HSE06 hybrid DFT gives the Be_Si–B_C center in 4H-SiC (4H polytype, charge 0, spin 1/2, on the hexagonal site of Si and the quasi-cubic site of C, about Cs symmetry, nucleus: Be with 3 C at 1.77 to 1.82 Å, part of the defect, 2.44 Å from the atom with the most spin) (remark: this charge is never the stable one; probably depends on the cell's size) an A_iso(⁹Be) of 1.93 MHz, a dipolar hyperfine coupling constant T of ⁹Be (A∥ = a_iso + 2T) of -0.67 MHz, a quadrupole interaction constant eQV_zz/h for ⁹Be of 2.07 MHz, a quadrupole asymmetry parameter of 0.27, an atomic spin population (Voronoi partitioning) of 0.014 electrons and a s-projected spin magnetization within the atom's PAW sphere of -0.001 electrons.

PBEsol on HSE06 geometries predicts that a Be_B center in h-BN (No. 194) (at the measured lattice, charge 0, spin 1/2, about C2v symmetry, nucleus: Be with 3 N at 1.54 to 1.58 Å, part of the defect, 1.58 Å from the atom with the most spin) has an A_iso(⁹Be) of 2.29 MHz, a dipolar hyperfine coupling constant T of ⁹Be (A∥ = a_iso + 2T) of -0.47 MHz, a quadrupole interaction constant eQV_zz/h for ⁹Be of 2.39 MHz and an atomic spin population (Voronoi partitioning) of -0.002 electrons.